## NiSi in Pnma, random substitution of nickel by cobalt, Ni-site fraction 6%, overall site fraction 3.1/100
PBEsol results
typical nearest-neighbor distance d(Co–Co): 4.13 Å
typical nearest-neighbor distance from Co to Ni: 2.66 Å
typical nearest-neighbor distance from Co to Si: 2.24 Å
typical nearest-neighbor distance d(Ni–Ni): 2.65 Å
typical nearest-neighbor distance from Ni to Si: 2.26 Å
typical nearest-neighbor distance d(Si–Si): 2.64 Å